Computed values

Si-Si cleavage reaction between F⁻(aq) and the SiH2(OH)-SiH(SiH3)2 cluster model of silicon, with 3 extra explicit water molecules and 1 M etchant, via an associative route; ωB97M-V/SMD//B3LYP-D4 (remark: this method missed its lab check); largest free energy barrier at 25 °C measured from the reactants or any preceding minimum 35.8 kJ mol⁻¹; log10 of the pseudo-first-order Eyring rate constant per bond in s⁻¹ at 25 °C and 1 mol/L etchant 6.5; log10 of the dilute-limit bimolecular TST rate constant per bond in M⁻¹ s⁻¹ at 25 °C 6.5
Ru (0001), bare, (cyclopentadienyl)tris(dimethylamido)hafnium adsorbed on a full inhibitor layer of 1,3-dimethylimidazol-2-ylidene (bound by IMe → C5H7N2* + ½ H2; 3.8 per nm²), less one molecule per cell,, lateral cell area: 1.57 nm²; transition-state theory on r²SCAN+rVV10 (remark: not checked against measurements; with estimated vibrations); Arrhenius activation energy for molecular desorption (250 °C) 1.04 eV; log10 of the pre-exponential for desorption of the adsorbed molecule without reaction, in s⁻¹, at 250 °C 19.1; 150 °C rate constant for desorption as the intact molecule, as log10(k/s⁻¹) 6.7; 250 °C rate constant for desorption as the intact molecule, as log10(k/s⁻¹) 9.1; 350 °C rate constant for desorption as the intact molecule, as log10(k/s⁻¹) 10.7
the reaction CCN* → CN* + C* on Si-terminated C54-TiSi2(111); rev-vdW-DF2; length of the breaking C-C bond at the TS 2.38 Å; ν_imag of the transition state (magnitude, slab frozen) 182 1/cm; Bader charge on the adsorbate in the transition state (net) -4.03 e; ZPE(TS) − ZPE(reactant state) -0.05 eV
hydrogen-covered silicon (001) 2×1 surface, reaction BH3(g) + H* → BH2* + H2(g) (exchange with a surface group; the two bonds swap partners) at a surface Ge atom next to Ge, 2.36 nm² slab cell; r²SCAN+rVV10 (remark: not checked against measurements); energy of the separated products relative to the separated reactants -0.28 eV
elementary step Al(CH3)2Cl2* → Al(CH3)Cl2* + CH3* on CoAl(110) with mixed Al/Co termination; harmonic transition-state theory on RPBE//rev-vdW-DF2 (remark: a bond is so stretched that an adsorbate may be little more than its pieces; a pose with a barely broken bond is lower; the barrier may be too low, as DFT didn't follow the whole path; no saddle, as the path falls straight to the products); log10 of the forward rate constant in s⁻¹ at 200 °C 8.8; log10 of the forward rate constant in s⁻¹ at 300 °C 9.2; log10 of the forward rate constant in s⁻¹ at 400 °C 9.5
a-InGaZnO4 cooled at a rate of 3 × 10¹² K/s, O atom (of a hydroxyl; neighbours Ga at 1.90 Å (which has 4 O), Ga at 2.03 Å (5 O); H at 0.978 Å; 0.98 Å from the defect) at interstitial H (charge +1; as a hydroxyl; nearest metals Ga at 2.3 Å, Ga at 2.4 Å, In at 2.6 Å, Ga at 3.0 Å and Ga at 3.0 Å); LAK with a full core hole on r²SCAN geometries (remark: such values missed their lab check; a learned potential made the glass); shift in the O K-edge absorption threshold with respect to the same atom without the defect 1.68 eV; defect-induced shift of the same atom's O K-edge absorption centroid 1.01 eV
alpha-quartz SiO2 (space group #154), fluorine substitutional on oxygen next to an aluminum substitutional on silicon, charge -1, spin 1/2, about C1 symmetry, nucleus: Al with 3 O at 1.71 to 1.73 Å and 1 F at 1.76 Å, part of the defect, 2.97 Å from the atom with the most spin; r²SCAN on HSE06 geometries (remark: this charge is never the stable one); ²⁷Al nuclear quadrupole coupling constant (NQCC) 7.30 MHz; atomic spin population (Voronoi partitioning) 0.041 electrons
hydroxylated bixbyite In2O3(111), with 3.4 bridging OH per nm², after replacing 3.4 OH per nm² by F, reaction OH(surface) + HF(g) → F(surface) + H2O(g), lateral cell area of 1.78 nm²; HSE06//r²SCAN+rVV10 (remark: not checked against measurements); average reaction energy from zero to this coverage -0.33 eV; average ΔE of reaction over the coverage range from 2.3 per nm² to the present coverage -0.20 eV
surface reaction BH2N(C(CH3)(NCH3))(CH3)(ads) → Me-amd(ads) + BH2(ads) on Rh(111), Me-amd: N,N'-dimethylacetamidinate; RPBE//rev-vdW-DF2; activation barrier relative to the adsorbed reactant 0.77 eV; apparent activation energy relative to the gas-phase reactant -0.18 eV
GaN (space group #186), ordered alloy with scandium at a site fraction x = 1/2 on the gallium sublattice, wurtzite-type, uncharged GaScN2 cell in space group P3m1 with full (0001) monolayers of Sc, [0001] tensile loading with all other stresses relaxed to zero; r2SCAN meta-GGA; true tensile stress σ at ε = 15% 25.7 GPa; true tensile stress σ at ε = 17.5% 27.5 GPa; true tensile stress σ at ε = 18.9% 27.7 GPa; true tensile stress σ at ε = 20% 27.6 GPa; true tensile stress σ at ε = 21.2% 27.0 GPa; true tensile stress σ at ε = 22.5% 26.0 GPa
Hf(NEtMe)4 adsorbed on β-Si3N4(0001) with 6.0 NH2 and 6.0 NH per nm², molecular adsorption, coverage 0.67 nm⁻²; r²SCAN+rVV10; adsorption-induced deformation energy of the surface 0.02 eV; adsorbate distortion energy 0.19 eV; ΔE_int of the deformed adsorbate and slab -1.09 eV; change in nonlocal dispersion energy on adsorption -0.70 eV
reaction Mo(CH3NCH2)* → Mo* + CH3NCH2* on Si-terminated hexagonal MoSi2(10-11); harmonic transition-state theory on r²SCAN+rVV10//rev-vdW-DF2 (remark: the same calculation in rev-vdW-DF2 missed its lab check on barriers; the surface itself rearranges); log10 of the forward rate constant in s⁻¹ at 200 °C -1.3; log10 of the forward rate constant in s⁻¹ at 300 °C 1.0; log10 of the forward rate constant in s⁻¹ at 400 °C 2.7; log10 of the reverse rate constant in s⁻¹ at 300 °C, per site at unit coverages 5.1
H–Si(111) (one Si–H bond per surface Si), band of the Si-H stretch of SiH bonded to three Si (4 modes per cell) at the reacting site before the step Si-H* + MoO2Cl2 → Si-MoO2Cl* + HCl, lateral cell size 1.2 nm²; r²SCAN+rVV10; intensity-weighted band centre (harmonic) 2150 1/cm; Morse-estimated fundamental ν01 2068 1/cm; harmonic frequency with H replaced by D 1546 1/cm
magnesium cluster containing 2 atoms, supported on copper(111), most stable configuration found, no reaction with the surface; r²SCAN+rVV10 (remark: this method missed its lab check); binding energy per atom relative to isolated adatoms (positive = bound) -0.09 eV; single-atom removal energy, referenced to an isolated adatom on the surface -0.17 eV; ΔE per atom relative to bulk metal -0.15 eV; cluster binding energy per atom with respect to atoms in vacuum (> 0 if bound) 1.97 eV
gas-phase reaction MoBr5 + NH3 → MoBr4(NH2) + HBr; CCSD(T)//PBE0-D3(BJ) (remark: not checked against measurements); reaction enthalpy change, ΔH_rxn (298 K) -3.4 kJ mol⁻¹
perovskite SrZrO3 with 4 Ca for Sr in 8 formula units, one quasi-random cell, stress-free, space group Pm, pseudocubic axes a ≤ b ≤ c; r²SCAN+rVV10 (remark: not checked against measurements; the perovskite cell's tilts and polarity may come from its cation order; includes local shifts around the defects); average polar displacement of Zr along a 0.000 Å; b component of the average Zr polar displacement 0.007 Å; mean Zr polar displacement ⟨uc⟩ 0.008 Å